Computed values

## caesium metavanadate (CsVO3) (Pbcm), temperature: 300
Boltzmann equation in r2SCAN results
average lattice thermal conductivity at 300 K (r2SCAN): 0.93 W/(m K)
lowest directional κ_L at 300 K (r2SCAN, phonon BTE): 0.46 W/(m K)
lattice thermal conductivity anisotropy ratio κ_max/κ_min at 300 K (BTE, r2SCAN): 3.69
mean relative spectral width of the phonon modes at 300 K from Boltzmann transport theory at the r²SCAN level: 8.00 %
Wigner coherence term as a fraction of the total lattice thermal conductivity at 300 K (r2SCAN, Boltzmann transport): 22.00 %

## NaCaSnBrCl4 (P21/c)
HSE06 results
computed smallest direct gap: 4.33 eV
computed E_g (with SOC): 4.09 eV

## Cd2SnSiAs4 (I-4)
HSE06+D3 results
computed energy gap: 1.11 eV

## ThWO5 (P-1)
r2SCANh results
electronic dielectric constant: 4.55
lowest optical phonon frequency ω_opt(Γ): 69 cm^-1
max. Gamma-point phonon frequency (incl. LO/TO splitting): 950 cm^-1

## LaYSb2Se6 (P21/c)
r²SCAN results
modulus of rigidity: 20 GPa
modulus of elasticity in tension: 49 GPa

## InCsSb2As2 (C2), temperature: 600, bands: hse06, carriers: electrons, doping: 19
r2SCAN's bands fitted to HSE06's (with spin-orbit coupling) results
energy gap E_g of the band structure used, at the HSE06+SOC level: 1.54 eV

## Lu3Cu6ScIn2O12 (C2/m)
Boltzmann equation in the hybrid HSE06 results
anisotropy factor κ_lat(max)/κ_lat(min) at T = 300 K from the BTE with the HSE06 hybrid functional: 1.50
phonon thermal conductivity κ_ph in the direction where it is lowest, from the Boltzmann equation with HSE06 at 300 K: 12.10 W/(m K)
mode-averaged relative phonon linewidth ⟨Γ/ω⟩ (HSE06 + BTE, 300 K): 1.50 %
average lattice thermal conductivity at 300 K from the Boltzmann transport equation (HSE06): 14.72 W/(m K)
isotropically averaged κ_ph for 50 nm grains at 300 K at the HSE06 level: 4.6 W/(m K)

## Sn2CuIrRhZr2Li (R3m)
HSE06 results
computed energy gap: 0.95 eV

## MoCr3O6 (R3), temperature: 300
r²SCAN results
remark: without scattering by spins
maximum directional lattice thermal conductivity at 300 K from the Boltzmann transport equation with r2SCAN: 30.56 W/(m K)
mean κ_lat at 300 K with no phonon–isotope scattering (r2SCAN phonon BTE): 27.04 W/(m K)
a-axis lattice thermal conductivity at 300 K (r2SCAN, phonon BTE): 24.04 W/(m K)
lattice thermal cond. κ_latt ∥ b (T = 300 K, r2SCAN, Boltzmann eq.): 24.04 W/(m K)
lattice thermal conductivity κ_L in the c direction at 300 K from the phonon BTE with the r2SCAN functional: 30.56 W/(m K)

## Mg5CuO6 (C2)
r2SCAN+U results
calculated density: 4.16 g/cm3
energy above the convex hull of competing phases: 17 meV/atom

## barium digermanide (BaGe2) (P-3m1)
r²SCAN results
B_0: 48 GPa

## Bi2O3 (P-421c)
DD-RSH-CAM with spin-orbit coupling results
computed energy gap: 2.92 eV
observed: band gap 2.58 eV (β, indirect)

## pyrite-type CdSe2
strained cells' levels (r2SCAN, without spin-orbit coupling) results
electron deformation potential: 2.5 eV

## BiHgBaNa (F-43m)
HSE06 results
computed energy gap: 1.05 eV

## BeAl2Ta2O9 (Cc)
r²SCAN results
B_0: 191 GPa

## Al3Be2BS8 (C2)
HSE06 results
computed smallest direct gap: 3.52 eV

## OsMn2N (P-6m2)
OFR2 results
calculated density: 13.14 g/cm3
electronic density of states at the Fermi level N(E_F): 0.77 per eV per atom

## SnZnNa2S4 (I-42m), window: 150 450
HSE06 results
position of the strongest Raman peak between 150 and 450 cm⁻¹ (HSE06): 345 cm^-1
HSE06 differential Raman cross section per unit volume of the most intense peak between 150 and 450 cm⁻¹: 1957.5 10⁻⁹ per cm and steradian
HSE06 differential Raman cross section per unit volume summed over all non-LO lines between 150 and 450 cm⁻¹: 2964.0 10⁻⁹ per cm and steradian
area of the dominant Raman band in the 150–450 cm⁻¹ window normalised to the whole-spectrum area, from the HSE06 hybrid functional: 59 %
highest zone-centre vibrational wavenumber from HSE06, excluding the LO shift: 383 cm^-1

## BeSi2CN2 (I-4m2), (001)-oriented surface
r2SCAN+rVV10 results
valence band maximum below the vacuum level: 4.58 eV

## C15 Os2La
r²SCAN results
magnetic moment per atom: 0.00 μB/atom

## thulium orthophosphate (TmPO4) (I41/amd), temperature: 300
Boltzmann equation in PET-OMat, on a structure that the potential relaxed and DFT didn't results
coherence fraction κ_C/κ_L at 300 K (MLIP, BTE): 2.02 %
relative contribution of four-phonon processes to the scattering of heat-carrying modes at 300 K, from the Boltzmann transport equation with a machine-learned potential: 5.3 %
phonon MFP at 50% of cumulative κ_L at 300 K from the Boltzmann transport equation with an MLIP: 63.1 nm
aa component of the lattice thermal conductivity tensor at 300 K (phonon Boltzmann equation, ML interatomic potential): 10.34 W/(m K)
MLIP-BTE κ_l ∥ b at 300 K: 10.34 W/(m K)
lattice thermal conductivity along the c axis at 300 K (BTE, MLIP): 17.16 W/(m K)

## MgAg2GeTe4 (I-4)
r2SCAN with the gap of HSE06, with independent particles results
248 nm k value of the film: 1.63
film refractive index at 248 nm: 2.52

## Ba2Hg(BO3)2 (Pbcn), (110) surface
r²SCAN results
E_surf: 0.42 J/m2

## Sn4Tl3CsS6 (P-1)
r2SCAN+rVV10 results
a-axis lattice thermal conductivity at 300 K (r2SCAN, phonon BTE): 0.37 W/(m K)
lattice thermal cond. κ_latt ∥ b (T = 300 K, r2SCAN, Boltzmann eq.): 0.32 W/(m K)
lattice thermal conductivity κ_L in the c direction at 300 K from the phonon BTE with the r2SCAN functional: 0.64 W/(m K)
phonon mean-free-path at a normalised accumulated thermal conductivity of 0.5 at 300 K (Peierls–Boltzmann equation, r²SCAN): 9.9 nm
mean κ_lat at 300 K with no phonon–isotope scattering (r2SCAN phonon BTE): 0.44 W/(m K)
τ_4ph⁻¹/τ_tot⁻¹ for heat-carrying modes (r2SCAN-BTE, T = 300 K): 12.8 %

## In3TlCd7Rb3Sb13 (Cm)
r2SCAN+rVV10 results
magnetic moment per atom: 0.00 μB/atom

## rock-salt barium selenide (Fm-3m)
r2SCAN+rVV10 results
calculated density: 4.98 g/cm3
energy above the convex hull of competing phases: -340 meV/atom
atomization energy per atom: 4.86 eV atom⁻¹
observed: density 5.02 g/cm³ (B1), cohesive energy 191 kcal/mol (298 K)

## Re2SeS3 (P-1)
r2SCAN+rVV10 results
phonon mean-free-path at a normalised accumulated thermal conductivity of 0.5 at 300 K (Peierls–Boltzmann equation, r²SCAN): 194.0 nm
mean κ_lat at 300 K with no phonon–isotope scattering (r2SCAN phonon BTE): 35.57 W/(m K)
τ_4ph⁻¹/τ_tot⁻¹ for heat-carrying modes (r2SCAN-BTE, T = 300 K): 2.0 %

## Mg3B4O (P3m1)
r²SCAN results
mean atomic volume: 10.1 A^3/atom

## copper(I) vanadate (Cu3VO4) (C2/c), temperature: 300
Boltzmann equation in PET-MAD, on a structure that the potential relaxed and DFT didn't results
mean frequency-normalised phonon linewidth at 300 K from MLIP-based Boltzmann transport: 10.25 %

## Bi3YGe3Se9S3 (R3c)
r²SCAN results
B_0: 34 GPa

## SnTiF6 (C2), (110)-oriented surface
PBEsol results
E_surf: 0.17 J/m2

## RhBiSe (Pbca)
r2SCAN+rVV10 results
magnetic moment per atom: 0.00 μB/atom